DFT results

With PBEsol, we obtain for Bi2S2Se [Immm] (remark: doubtful) a mean electronic relative permittivity of 17.29 and a long-wavelength refractive index (mean over directions) of 4.159.